Crystal  Space group  Case  Method  Remark  Result
Y$_2$Sb  No. 139  -  DFT-PBEsol  -  density of states within about 0.2 eV of the Fermi level 1.116 states/eV per atom; shear modulus (Hill average) 40.27 GPa; Young's modulus (Hill average) 100.9 GPa; elastic constant C11 104.5 GPa; elastic constant C12 48.66 GPa; elastic constant C13 41.16 GPa
WO$_3$  No. 167  -  EV93  doubtful  hole mass (harmonic mean over directions) 4.122 m_e
HfNi$_2$Si$_2$  No. 129  Ti on the Hf site (Ti$_{\mathrm{Hf}}$), site fraction 1/8  MS-PBEl  doubtful: it includes the strain energy of another functional's geometry  substitution energy 0.62 eV
Ti$_2$CrZn  No. 123  Mo on the Ti site (Mo$_{\mathrm{Ti}}$), site fraction 1/16  DFT-PBEsol  -  density of states within about 0.4 eV of the Fermi level 0.967 states/eV per atom
W3Ti5Si8  Pmm2  -  optB88-vdW  -  density of states within about 0.4 eV of the Fermi level 0.578 states/eV per atom
HgZnSe2  Pmn21  neutral Se vacancy (next to 1 Hg and 3 Zn), 32-atom cell, from the pure elements  DFT (LDA)  doubtful: it includes the strain energy of another functional's geometry  defect formation energy 3.07 eV
Ba$_2$Au$_5$Ga  No. 107  -  r2SCAN-L  -  density of states within about 0.2 eV of the Fermi level 0.388 states/eV per atom
Nb$_{13}$Rh$_3$  No. 38  neutral vacancy on the Nb sublattice (V$_{\mathrm{Nb}}$) (site 5 of 7), cell size N$_{atoms}$ = 32  DFT-r2SCAN  -  mean outward shift of the defect site's first shell of neighbours -0.049 Å; largest shift of a host atom 0.100 Å
In3AlPAs3  Pmm2  -  DFT-r2SCAN  -  mean electron mass 0.06 m_e
Hf5C4N  C2/m  -  DFT-r2SCAN  -  shortest distance between two atoms 2.286 Å
Ni$_2$ZnSn$_3$Pb  No. 8  -  MACE-MPA-0 (machine-learned potential)  -  energy of formation -0.10 eV/atom
BaNiSi  Cmce  (001) surface, 3.8 Å film  r2SCAN+rVV10  -  electron affinity 3.86 eV
ordered NaCl$_{0.8}$Br$_{0.2}$ (110)  No. 12  7.6 Å thick film  DFT-HSE06  -  surface energy 0.36 J/m2
NbTi$_2$Te$_6$  No. 12  ultrathin sheet, 2L  DFT (LDA)  -  work function 4.95 eV
ordered Cs$_{0.2}$Rb$_{0.8}$Br  No. 139  -  DFT-HSE06  -  volume 44.0 Å³/atom
MgTaRuIr (110)  No. 216  6.6 Å thick film  DFT-PBEsol  -  surface energy 2.53 J/m2